DFT results

Calculations on WTa₃Hf₂C₆ (Cm, no. 8) (-1% biaxial strain parallel to (001)) with PBE yield a lattice parameter a of 13.76 Å, a lattice parameter b of 3.160 Å, a c lattice constant of 6.410 Å, a crystallographic density Dx of 14.14 g/cc, a mean nearest-neighbour distance of 2.218 Å and a minimum distance from Hf to its nearest neighbors of 2.242 Å.